Computed values

r2SCAN+rVV10 predicts that monoclinic Y2GeO5(110)/tetragonal SnO2(100), lattice match 2 has a work of interfacial separation of 1.63 J m⁻², a shortest interfacial contact distance of 1.85 angstrom and an interface dipole of -0.783 eV.

r2SCAN+rVV10 predicts that Pm-3m NdHg(110) on Fm-3m Cu(111), fit 3 has a work of interfacial separation of 2.51 J m⁻², a shortest interfacial contact distance of 2.67 angstrom and a work function difference (NdHg minus Cu) of -1.53 eV.